Simulation summary

compound  case  method  remark  result
pristine platinum (111) substrate  surface Pt atom (bonded to 9 Pt, and to Cl and Ta of the adsorbate; 0.2 Å above the adsorbate-free surface's top heavy atom) beside the adsorbed product of the step TaCl5 → TaCl4* + Cl*, coverage 0.94 per nm²  PBEsol ΔSCF on r2SCAN+rVV10 geometries  its lab check passed, but had no case like this; the program warned about the relaxation's electronic state; the product may have lower forms  BE(Pt 4f7/2) relative to the Fermi edge with single-line experimental calibration 71.11 eV; Pt 4f7/2 chemical shift referenced to the substrate's own Pt 4f7/2 line 0.05 eV
amorphous GaZnO_x (Ga/Zn = 2/1)  Ga atom (bonded to 4 O; 2.34 Å from the defect) at an O vacancy (charge +2; the missing O was bonded to 2 Ga and 2 Zn; nearest metals Ga at 2.1 Å, Ga at 2.3 Å, Zn at 2.4 Å, Zn at 2.7 Å and Ga at 3.6 Å)  DFT (r2SCAN)  not checked against measurements; a learned potential made the glass; without the cell's charged background, about 0.2 eV higher per unit of positive charge; with the core hole its sign may differ  ΔEB(Ga 1s, initial state) with respect to the pristine-film Ga average 0.51 eV; initial-state Ga 1s core-level shift (CLS) from the same atom's binding energy in the pristine structure 0.40 eV